Simulation summary

Formula, Symmetry, Functional, net spin moment [μ_B/atom]
BaSi4, R-3m, DFT (r2SCAN), 0.00
alpha-GaO(OH), Pnma, r2SCAN+rVV10, 0.00